Relaxed structures from a DFT study of the recoil ejection of W from the surface of bare W(211)

They can include metastable forms, forms that only their symmetry keeps from distorting, and reference structures, such as a clean host or a free molecule. Many lattices were held, and may come from another functional. Learned potentials proposed many of the starting structures, and made any amorphous part.

A slab (64 W atoms), relaxed in r2SCAN with the first 24 atoms held:
64
Lattice="10.9511 0 0 0 8.9415 0 0 0 23" pbc="T T F"
W 1.825 2.235 2
W 4.563 2.235 2
W 7.301 2.235 2
W 10.039 2.235 2
W 1.825 6.706 2
W 4.563 6.706 2
W 7.301 6.706 2
W 10.039 6.706 2
W 0.913 0 3.291
W 3.65 0 3.291
W 6.388 0 3.291
W 9.126 0 3.291
W 0.913 4.471 3.291
W 3.65 4.471 3.291
W 6.388 4.471 3.291
W 9.126 4.471 3.291
W 0 2.235 4.581
W 2.738 2.235 4.581
W 5.476 2.235 4.581
W 8.213 2.235 4.581
W 0 6.706 4.581
W 2.738 6.706 4.581
W 5.476 6.706 4.581
W 8.213 6.706 4.581
W 1.842 0 5.827
W 4.581 0 5.828
W 7.318 0 5.827
W 10.056 0 5.828
W 1.842 4.471 5.827
W 4.581 4.471 5.828
W 7.318 4.471 5.827
W 10.056 4.471 5.828
W 0.943 2.235 7.173
W 3.68 2.235 7.172
W 6.419 2.235 7.173
W 9.156 2.235 7.172
W 0.943 6.706 7.173
W 3.68 6.706 7.172
W 6.419 6.706 7.173
W 9.156 6.706 7.172
W 0.05 0 8.435
W 2.787 0 8.435
W 5.526 0 8.435
W 8.263 0 8.435
W 0.05 4.471 8.435
W 2.787 4.471 8.435
W 5.526 4.471 8.435
W 8.263 4.471 8.435
W 1.812 2.235 9.742
W 4.55 2.235 9.742
W 7.287 2.235 9.742
W 10.025 2.235 9.742
W 1.812 6.706 9.742
W 4.55 6.706 9.742
W 7.287 6.706 9.742
W 10.025 6.706 9.742
W 0.841 0 10.817
W 3.578 0 10.817
W 6.316 0 10.817
W 9.054 0 10.817
W 0.841 4.471 10.817
W 3.578 4.471 10.817
W 6.316 4.471 10.817
W 9.054 4.471 10.817
